With r²SCAN+rVV10 with HSE06 band edges, we obtain for N_{Te} in stannite-type SnCdCu₂Te₄ (in the growth that favours it most) a midgap formation energy of 2.99 eV.